Simulation summary

monoclinic Au$_2$Ag$_3$Pd$_3$In$_2$ [No. 6] (Pm ordered phase, 29% dissimilar pairs) was studied in PET-OMAD-S (machine-learned potential), where its formation enthalpy equals -0.08 eV per atom.
Within DFT-PBE, orthorhombic ordered Mo$_5$Ge$_{1.5}$Si$_{1.5}$ [No. 42] is found to have a formation enthalpy of -0.27 eV per atom.
Within DFT (LDA), monoclinic ordered Ge$_{0.25}$Si$_{0.75}$O$_2$ [No. 5] (remark: doubtful: it includes the strain energy of another functional's geometry) is found to have a formation enthalpy of -2.72 eV per atom.
Within DFT-PBEsol, Ag2PbGeTe4 [Ama2] is found to have a formation enthalpy of -0.08 eV per atom.
rocksalt TiC [No. 225] was studied in DFT-PBEsol, where its formation enthalpy equals -0.91 eV per atom. Experimentally, it has a formation enthalpy of -183.7 kJ/mol (298 K, composition close to stoichiometric).
trigonal TaNbMo [No. 156] was studied in PW91, where its formation enthalpy equals -0.08 eV per atom.
Within DFT-PBEsol, tetragonal ZrAg$_2$ [No. 139] is found to have a formation enthalpy of -0.10 eV per atom.
Within DFT-PBE, monoclinic SnGeSiS$_6$ [No. 3] is found to have a formation enthalpy of -0.19 eV per atom.